InAlO3 [R32, no. 155] (biaxially strained by -4.5% in the (0001) plane) was studied in PET-MAD-S 1.6 (machine-learned potential), where its mean atomic volume equals 10.0 Å3/atom.